Computed values

At the DFT-r2SCAN level, Ni2Te in R3m, #160 shows a magnetic moment per atom of 0.00 μ_B/atom.
According to r2SCAN+rVV10, AlSeF7 in P-1 has a ρ_calc of 3.20 g/cc, a decomposition energy ΔE_d (compound minus competing phases) of 25 meV per atom and an E_coh of 4.12 eV/atom.
According to DFT-r2SCAN, KPO3 in P2_13, #198 (remark: with most of the surface rearranged) has a weighted surface energy γ̄ (Wulff shape) of 0.30 J/m², a largest {hkl} Wulff area fraction of 93 %, a flatness of the Wulff construction of 1, a degree of elongation of the equilibrium particle shape of 1, a sphericity of the Wulff shape of 0.92 and a 5 nm particle formation energy of -2.379 eV/atom.
At the DFT-r2SCAN level, BaB2S in P4/mmm, #123 shows a compression modulus of 67 GPa.
According to DFT-r2SCAN, Bi2Mg6O9 in P-3, #147 has a high-frequency dielectric constant ε_∞ (r2SCAN) of 3.34.
According to r2SCAN+U, a neutral O vacancy in Sc2WO6 in P2/c (O-rich) has an E_form of 4.90 eV.
According to DFT-r2SCAN, Ni5PdAl2 in P4/mmm, #123 has a ΔE_f of -0.43 eV/atom.
According to DFT-HSE06, La12Cu11CoO36 in P-1, #2 (remark: the magnetic order is undecided) has a maximum local magnetic moment of 2.93 Bohr magnetons and a magnetic polarization J of 0.03 T.
At the DFT-r2SCAN level, a (100) slab of β-Ta3Ge shows a surface energy σ of 2.64 J/m².
According to r2SCANh, RaCa7W8O32 in P-4, #81 has a ΔE_f of -2.83 eV/atom.
According to DFT-r2SCAN, Sr11Mg24Sb24 in R-3, #148 has a ρ_calc of 4.08 g/cc, a decomposition energy ΔE_d (compound minus competing phases) of 31 meV per atom, an E_coh of 2.94 eV/atom and a D(E_F) of 0.23 per eV per atom.
At the DFT-r2SCAN level, Li2Pt2Ga3Si in P-4m2, #115 shows a ρ_calc of 9.55 g/cc, a decomposition energy ΔE_d (compound minus competing phases) of 72 meV per atom, an E_coh of 4.04 eV/atom and a D(E_F) of 0.17 per eV per atom.
According to DFT-r2SCAN, Ta3Cu2C2 in R-3m has an average volume per atom of 12.9 A^3/atom.
According to r2SCAN+rVV10, a (001) slab of Cs2ZnSe2 in I4/mmm, #139 has an IP of 4.02 eV.
At the DFT-r2SCAN level, HfTaSi2 in P2_1/m, #11 shows an average volume per atom of 15.9 A^3/atom.
At the DFT-HSE06 level, SnGe2S3 in Pnma, #62 shows a computed E_g of 1.19 eV.
According to DFT-r2SCAN, Ta11TcGe24 in C2, #5 has an average volume per atom of 16.2 A^3/atom.
At the HSEsol level, Ag6In6SbTe5S5At in P1, #1 shows a ρ_calc of 5.86 g/cc and a decomposition energy ΔE_d (compound minus competing phases) of 60 meV per atom.
At the DFT-r2SCAN level, Na3Ru4O12 in R-3, #148 shows a magnetic moment per atom of 0.00 μ_B/atom.
At the DFT-r2SCAN level, CsCu6Ge2 in P4/mmm shows a ΔE_f of 0.04 eV/atom.
At the DFT-r2SCAN level, a (01-11) slab of InGaTeO6 in P321, #150 (remark: may be polar) shows a surface energy σ of 1.31 J/m².
At the r2SCAN+rVV10 level, CsPd4Ga3 in P4/mmm, #123 shows a magnetic moment per atom of 0.00 μ_B/atom.
According to DFT-r2SCAN, a (213) slab of Y2Nb2O7 in I4_1md, #109 (remark: perhaps lowered by a distortion) has a surface energy σ of 1.17 J/m².
According to r2SCAN+rVV10, Ca2MnIn2As2Te2 in P63/mmc has a compression modulus of 52 GPa.
According to DFT-r2SCAN, RbSi6C6H12I in P2_1/m, #11 has a magnetic moment per atom of 0.00 μ_B/atom.
At the r2SCAN+rVV10, without spin-orbit coupling, at 300 K level, KYS2 in R-3m, #166 shows an electron density-of-states effective mass of 1.44 m_0 and a hole DOS mass of 1.72 m_0.
According to DFT-r2SCAN, a (10-10) slab of TaMoN2 in P6_3/mmc, #194 has a surface energy σ of 2.59 J/m².
At the DFT-r2SCAN level, MoCrAl4 in F222, #22 shows a ρ_calc of 4.69 g/cc, a decomposition energy ΔE_d (compound minus competing phases) of 125 meV per atom, an E_coh of 4.10 eV/atom and a D(E_F) of 0.31 per eV per atom.
At the r2SCAN+rVV10 level, Sn31MoSe32 in Cm shows a compression modulus of 31 GPa.
According to DFT-r2SCAN, RaAg2GeSe4 in I-42m has a ΔE_f of -0.82 eV/atom.
At the DFT-r2SCAN level, Cs20As4PoS15F8 in Cm shows an average volume per atom of 36.8 A^3/atom.
According to DFT-HSE06, RbGa3O5 in Pbcm, #57 has a computed smallest direct band-gap energy E_g,dir of 4.35 eV and a computed SOC-corrected band gap of 4.35 eV.